DFT results

TiSi2 (Strukturbericht C54), (131) twin boundary, Ru on Si site, substituting for Si 1.8 Å from the boundary plane, one solute atom per 0.73 nm², with a the shortest axis and c the longest
functional: DFT (r2SCAN)
remark: not checked against measurements
segregation energy from a substitutional site in bulk TiSi2 (negative if bound): -0.45 eV